Q: What does PBEsol on HSE06 geometries give for the Al-B pair (Al(Si)–B(Si)) in Si-I (charge -1, spin 1/2, about C3v symmetry, nucleus: Si with 4 Si at 2.36 to 2.40 Å, 3.61 Å from the atom with the most spin, mean of 3 alike) (remark: probably depends on the cell's size)?
A: The Voronoi spin population of the atom is 0.032 electrons.